Within r2SCAN on HSE06 geometries, the vacancy–N complex (V_{B}–N_{B}) in h-boron nitride (P63/mmc) (at the measured lattice, charge +1, spin 1, about C2v symmetry, nucleus: B with 3 N at 1.47 to 1.48 Å, 2.46 Å from the atom with the most spin) is found to have a ¹¹B nuclear quadrupole coupling eQV_zz/h of 3.17 MHz and a ∫(ρ↑ − ρ↓) dV over the atom's Voronoi cell of 0.064 electrons.

B on Ga's site next to Sc on Ga's site in wurtzite GaN (P63mc) (charge +1, spin 1/2, about Cs symmetry, nucleus: B with 3 N at 1.49 to 1.53 Å, part of the defect, 2.82 Å from the atom with the most spin) was studied in r2SCAN on HSE06 geometries, where its ¹¹B nuclear quadrupole coupling eQV_zz/h equals 3.54 MHz and its ∫(ρ↑ − ρ↓) dV over the atom's Voronoi cell equals -0.003 electrons.